| formula | symmetry | case | method | interatomic distance d_C–O from the defect C, averaged over 2 adjacent O atoms [Å] |
|---|---|---|---|---|
| monoclinic ZrO2 | P21/c | C on O's site next to Ga on Zr's site, charge +2, at a 3-fold site of O, C1 symmetry | RPBE at r2SCAN's lattice | 1.344 |